DFT results

HSE06 hybrid DFT gives a (110) film of V2Mo (about 11 Å thick, with Nb for the outermost V) a vacuum work function of 4.87 eV.